r2SCAN+rVV10 run on Cs3GdO3 in C2/m finished: electron band mass = 0.57 m_e
r2SCAN run on VFeCoNi in Pmmm finished: volume per atom = 11.3 Å^3/atom
r2SCAN run on PbY2NpO8 in Cmmm finished: energy above the ground-state hull = 52 meV atom⁻¹, cohesive energy (E_coh) = 6.04 eV/atom, theoretical density = 7.14 g/cm3, DFT+SOC formation energy = -2.867 eV/atom
r2SCAN+rVV10 run on C14H14CdN2O5S2 in C2/c finished: shortest N–Cd distance = 2.31 Å
r2SCAN run on YRh2IrGa4 in R-3m finished: reflectance (λ = 450 nm) = 44 %, reflectance (λ = 550 nm) = 48 %, reflectance (λ = 633 nm) = 49 %, reflectance (λ = 650 nm) = 49 %
r2SCAN+rVV10 run on ordered In3.5Ga0.5Bi in C2/c finished: density of electronic states at ε_F = 0.40 per eV per atom
r2SCAN run on Hf3Co6P5 in Pmmn finished: density of electronic states at ε_F = 0.46 per eV per atom
r2SCAN+U run on NiMn(SeO4)2 in P-3m1 finished: bulk elastic modulus = 95 GPa